RhAl(001)/PbZr0.5Ti0.5O3(001)/RhAl(001) capacitor (P4mm film, Rh-terminated electrodes) under short-circuit boundary conditions, 16 cation planes thick, ending in (Zr,Ti)O2 below and PbO above, ordered alloy, CsCl-type RhAl strained to fit the film, abrupt single-domain model, polarized toward the top interface; PBEsol with a finer k-mesh on r2SCAN+rVV10 geometries (remark: the same calculation in HSE06 missed its lab check; the electrode is strained by up to 5.2%); electron Schottky barrier height with polarization pointing away from the interface: 1.30 eV; conduction-band offset from the electrode Fermi level (P toward the interface): 0.83 eV; φBp at the interface where P points from the electrode into the film: 1.10 eV; Schottky barrier for holes ΦBp (P toward the contact): 1.57 eV
ordered Hf0.5Zr0.5O2 in #7, scandium–scandium complex (Sc_Hf–Sc_Hf), polar orthorhombic phase, Hf and Zr in alternate (001) planes, charge -1, spin 1/2, about C1 symmetry, nucleus: Zr with 7 O at 2.04 to 2.25 Å, 2.25 Å from the atom with the most spin; DD-PBE0 on HSE06 geometries (remark: this charge is never the stable one; the isotropic part lacks core polarization); ⁹¹Zr anisotropic hyperfine coupling constant b (A∥ = a + 2b): 0.28 MHz
Cl_O in amorphous In-Ga-Zn-O (In:Ga:Zn = 4:1:1), in place of O that had bonds to Ga (2.00 Å), Zn (2.07 Å) and In (2.27 and 2.30 Å), n-type limit (EF at CBM), ½Cl2 and ½O2 reservoirs; DD-PBE0 (remark: a learned potential made the glass; not checked against measurements; one site in one model); E_form, charge state +1: 1.27 eV
Ru in Fm-3m, under a constant hydrostatic tension of 2 GPa, in tension along [100], other stresses relaxed, stress and strain counted from the hydrostatic state; RPBE; true stress at 1% tensile strain: 2.96 GPa; true stress at 2.5% tensile strain: 7.26 GPa; true stress at 5% tensile strain: 14.6 GPa
adsorbed MoF6 on a bare monoclinic HfO2 (001) surface, molecular adsorbate, areal density 0.95 nm⁻²; ωB97M-V//r2SCAN+rVV10 (remark: not checked against measurements; partly dissociated, with a bond stretched by over 18%; the surface is metastable, as it has a lower form; at best metastable, as a reacted form is lower in r2SCAN+rVV10; a bond of the surface opens); binding energy to the surface (negative if bound): -3.19 eV
bilayer of BiTeCl (Te-Bi-Cl from the bottom) sliding from AbC AbC to AbC BcA stacking, stacking written from the bottom layer up, anion sites capitalized; rev-vdW-DF2 (remark: not checked against measurements; sensitive to the choice of valence shells); layer–layer binding energy Eb in the AbC AbC stacking: 13.78 meV/Å²; interlayer sliding barrier out of the AbC AbC stacking: 24.69 meV per unit cell; sliding barrier normalized by interface area, out of AbC AbC stacking: 1.578 meV/Å²; sliding barrier relative to AbC BcA stacking: 17.38 meV per unit cell; maximum lateral shear stress between the layers, starting from AbC AbC stacking: 319 MPa
orthorhombic germanium selenide, niobium substitutional on germanium (Nb_Ge); DD-RSH-CAM; nearest-neighbor Nb-Se distance (charge state +2): 2.63 Å; off-center distance of the Nb dopant, charge state +2: 0.56 Å; nearest-neighbor Nb-Se distance (charge state +1): 2.62 Å; off-center distance of the Nb dopant, charge state +1: 0.56 Å; nearest-neighbor Nb-Se distance (charge state 0): 2.62 Å; off-center distance of the Nb dopant, charge state 0: 0.81 Å
the aqueous oxidation of the Ge-Ge bond of GeH(GeH3)2-GeH3 (a cluster model of germanium) by H2O2 with HCl, 3 further explicit waters, etchant at 1 mol/L, its parts already together, one-step oxidation; LC-ωPBE-D3(BJ)/SMD//B3LYP-D4 (remark: this method missed its lab check; the change with temperature is unreliable; ωB97M-V's barriers for Ge and SiGe are far above those from measured etch rates); log10 of the pseudo-first-order Eyring rate constant per bond in s⁻¹ at 80 °C and 1 mol/L preassociated etchant: -15.0
layered hexagonal (held flat) AlN with Sr on 25% of the cation sites and Ti on 25% of the cation sites, stress-free, one quasi-random Al24Sr12Ti12N48 cell; DFT-PBEsol (remark: not checked against measurements); a-axis length: 3.573 Å; c lattice parameter: 4.516 Å
amorphous In-Ga oxide (In:Ga = 2:1), In atom (neighbours O at 2.11, 2.14, 2.22, 2.25, 2.28 and 2.29 Å; nearest metal Ga at 3.14 Å; 2.23 Å from the defect) at an O vacancy (charge +2; the missing O was bonded to 2 In and 1 Ga; nearest metals In at 2.2 Å, In at 2.2 Å, Ga at 2.9 Å, In at 3.1 Å and Ga at 3.2 Å); HSE06 ΔSCF on r2SCAN geometries (remark: not checked against measurements; a learned potential made the glass; without the cell's charged background, about 0.2 eV higher per unit of positive charge); ΔEB(In 3d) with respect to the pristine-film In average: 0.23 eV
near-interface Al-O bond in amorphous Al2O3/SnO(001), 0.4 Å into the amorphous Al2O3 from interface 1, total charge 0, reaction: Al-O + HF → Al-F + H-O; HSE06+D3(BJ) (remark: one path at one site in one model; the bonds that change differ from those named; an end point may not be fully relaxed; may include a change elsewhere in the stack; more than one step, with one saddle converged; HSE06 and r2SCAN have different tops; not checked against measurements); ETS − E(site⁰) − E(HF, gas): 0.14 eV
substitutional Sn on an Ga site with added H near the amorphous HfO2/amorphous InGaZnO4 interface, z = 2.4 Å into amorphous InGaZnO4, with z = 0 at interface 2; DFT-HSE06 (remark: one site in one model; not checked against measurements); binding energy Eb referenced to an isolated H atom, positive for a bound state, for the Fermi level at the valence band maximum of amorphous InGaZnO4: 5.39 eV; detachment energy of hydrogen as a free atom when the Fermi level lies at midgap of amorphous InGaZnO4: 4.08 eV; energy released on binding a free H atom, with the Fermi level at the conduction-band minimum of amorphous InGaZnO4: 2.76 eV
reaction Ir(EtCp)(chd)* → Ir(cyclo[C(CHCH3)CHCHCHCH])(chd)* + H* on Ir(111) precovered with 3.7 NH per nm², 1.61 nm² cell, chd: 1,3-cyclohexadiene; RPBE//rev-vdW-DF2 (remark: the layer has a lower arrangement that the search missed; the search may have missed a lower arrangement of the layer; the reactant is unbound in this method, so this means little); activation energy (Ea) relative to the adsorbed reactant state: 1.85 eV
germanium (100) surface in the 2×1 reconstruction with one fluorine atom at each end of every dimer, etch step (*Ge)GeF3 + HCl(g) → *GeH + GeClF3(g) (HCl breaking the last Ge-Ge back bond; once the site has reacted with 2 F2), 1.28 nm² supercell; r2SCAN+rVV10 (remark: its k-points omit Γ, so the gap may be too wide); vacuum-referenced highest occupied eigenvalue of the slab prior to the step: -7.50 eV; E_LUMO (slab, before reaction, vs. vacuum): -6.06 eV
amorphous indium gallium oxide with an atomic In:Ga ratio of 1:5, O atom (bonded to 3 Ga; 2.29 Å from the defect) at an O vacancy (charge 0; the missing O was bonded to 3 Ga; nearest metals Ga at 1.4 Å, Ga at 1.7 Å, Ga at 2.8 Å, Ga at 3.1 Å and Ga at 3.3 Å); DFT-r2SCAN (remark: not checked against measurements; a learned potential made the glass; includes a lasting rearrangement of the glass; with the core hole its sign may differ); initial-state O 1s core-level binding energy shift relative to the O average in the defect-free film: -0.35 eV; initial-state O 1s core-level shift (CLS) from the same atom's binding energy in the pristine structure: 0.06 eV
CuI···N2H4 precursor complex on the gas-phase oxidative-addition pathway to Cu(NH2)2I, S = 0; r2SCAN-D4//ωB97X-D3(BJ) (remark: not checked against measurements); H − H(separated reactants) at 298 K: -166.3 kJ mol⁻¹
reaction Co(Me-amd)2(g) + 2 SiH3CH3(g) → CoSi2(s) + 2 CH3CHNCH3(g) + C2H4(g) + 2 HCN(g) + 5 H2(g), Me-amd: N,N'-dimethylacetamidinate; RPBE//rev-vdW-DF2 (remark: this method missed its lab check, putting depositions too far uphill); electronic contribution to the reaction energy: 2.29 eV; reaction free energy at 200 °C with each gas at 1 bar: -2.67 eV; reaction free energy at 300 °C with each gas at 1 bar: -3.54 eV; reaction free energy at 400 °C with each gas at 1 bar: -4.42 eV
wurtzite AlN in P63mc, Zr on Al's site next to a vacancy of N, charge -1, spin 1/2, about Cs symmetry, nucleus: N with 4 Al at 1.87 to 1.95 Å, 3.52 Å from the atom with the most spin, mean of 2 alike; r2SCAN on HSE06 geometries (remark: the sign means little, as η is near 1); ¹⁴N quadrupole coupling constant e²qQ/h: 0.26 MHz
a shorted capacitor of polar (Pca21) ZrO2 (001) between C-ended TaC(111) electrodes, 8 cation planes thick, rock-salt TaC strained to fit the film, abrupt single-domain model, polarization counted from cubic fluorite; LDA on r2SCAN+rVV10 geometries (remark: the same calculation in HSE06 missed its lab check; an electrode reconstructed); conduction-band offset from the electrode Fermi level (P toward the interface): 1.97 eV; Schottky barrier for holes ΦBp (P toward the contact): 1.89 eV
baddeleyite (zirconia), aluminum–yttrium complex (Al_Zr–Y_Zr), charge -1, spin 1/2, about C1 symmetry, nucleus: Al with 6 O at 1.86 to 2.12 Å, part of the defect, 1.89 Å from the atom with the most spin; DFT-HSE06 (remark: this charge is never the stable one); e²qQ/h of ²⁷Al: -3.01 MHz; EFG asymmetry (Vxx − Vyy)/Vzz: 0.53; atomic spin population (Voronoi partitioning): -0.005 electrons; s-orbital spin population in the atom's PAW sphere: -0.002 electrons; p-projected spin magnetization within the atom's PAW sphere: -0.003 electrons; Nd↑ − Nd↓ in the atom's PAW sphere: -0.001 electrons
reaction of IrF6 with CH3CH2OH to form Ir(CH3CH2O)F5 and HF in the gas phase; ωB97X-D3(BJ); Ir–O internuclear separation for the new bond in the first-listed product: 1.85 Å; Mayer bond order of the first product's new iridium–oxygen bond: 1.13; Hirshfeld atomic charge of iridium in product 1: 0.80 e; H-F distance (new bond, second product): 0.93 Å; H-F Mayer BO (bond formed, product 2): 0.97
α-quartz SiO2 in P3221, Zr on Si's site next to interstitial F, charge 0, spin 1/2, about C1 symmetry, nucleus: F with 1 O at 2.05 Å, 1 Zr at 2.07 Å and 1 Si at 2.34 Å, part of the defect, 2.05 Å from the atom with the most spin; PBEsol on HSE06 geometries; atomic spin population (Voronoi partitioning): 0.255 electrons
sapphire (Al2O3), aluminum-site bismuth, charge +1, spin 1/2, about C3 symmetry, nucleus: Al with 6 O at 1.82 to 2.00 Å, 3.43 Å from the atom with the most spin, mean of 3 alike; PBEsol on HSE06 geometries (remark: the isotropic part lacks core polarization); isotropic hyperfine parameter a for ²⁷Al: -3.37 MHz; ²⁷Al anisotropic hyperfine constant b (A∥ = a + 2b): 0.45 MHz
amorphous Hf0.5Zr0.5O2 on amorphous SiO2, Zr atom (bonded to 6 O at 2.01 to 2.47 Å; 4.5 Å from the defect's centre; 6.1 Å into the amorphous Hf0.5Zr0.5O2 from the interface) at interstitial H (charge -1; 3.0 Å into the amorphous Hf0.5Zr0.5O2 from the interface) in a stack; HSE06 ΔSCF (remark: atoms' shifts narrowly missed their lab check; one small model of the interface); Zr 3d core-level shift relative to the same atom in the defect-free structure: -0.13 eV
reaction Ti(CH3)Cl3* + AlH3* → Ti(CH3)Cl2* + AlH3Cl* on the Al-terminated Al3Ti(110) surface; rev-vdW-DF2; Ti-Cl bond length in the transition state (breaking bond): 3.15 Å; dTS(Cl-Al), forming bond: 2.63 Å; ν‡ (magnitude of the imaginary frequency, fixed slab): 92 cm⁻¹; q_Bader(ads) at the TS: -2.65 e; E_ZPE(TS) − E_ZPE(IS): 0.01 eV
0.7 nm⁻² HF adsorbed on β-Si3N4(0001) with 6.0 nm⁻² NH2 and 6.0 nm⁻² NH, reaction HF(g) → HF(surface, split or whole), surface unit cell of 1.50 nm²; RPBE//r2SCAN+rVV10 (remark: not checked against measurements); coverage-averaged reaction energy, 0 → this coverage: -1.12 eV
Si at the coincidence interface of Ir(111) with TiN(001), substituting on the most open Ir site, one solute atom per 1.02 nm², matched at 16:11 surface cells, rotated by 4.3°, TiN strained by 3.6% and 0.3%; DFT-r2SCAN (remark: not checked against measurements; an idealized interface, with no sites tried inside the TiN); E_seg relative to a substitutional site in bulk Ir (negative if bound): -0.14 eV
ordered AlSb0.75As0.25 in #215, platinum substitutional on aluminum (Pt_Al), alloy with ordered site occupancies; DFT-HSE06; photoluminescence linewidth at 300 K for recombination of a valence-band hole with the defect in charge state -1: 0.21 eV
a single V adatom on Fe(100); r2SCAN+rVV10 (remark: this method missed its lab check on metal adatoms; functionals disagree on its spin); adsorption energy relative to the free atom (negative = bound): -4.247 eV
elementary step SiHCl3* → SiCl3* + H* on the Ni/Si-terminated NiSi(111) surface precovered by 1.9 acac nm⁻², 1.54 nm² cell, acac: acetylacetonate; RPBE//rev-vdW-DF2; energy of the activated complex relative to the reactant in the gas phase: 1.23 eV
Ni substituting for Ti at the (113) twin boundary in C54 TiSi2, substituting for Ti 0.5 Å from the boundary plane, one solute atom per 0.72 nm², with a the shortest axis and c the longest; DFT-r2SCAN (remark: not checked against measurements); segregation energy E_seg (zero: solute substituting in bulk TiSi2, negative: bound): -0.39 eV
the reaction Ta((CH3)3CN)(HN(CH3)2)(NH)* → Ta((CH3)3CN)(NH)* + HN(CH3)2* on N-terminated ε-TaN(10-11); rev-vdW-DF2 (remark: this method missed its lab check; the saddle is mainly another motion than the bond's breaking); activation energy (Ea) relative to the adsorbed reactant state: 1.44 eV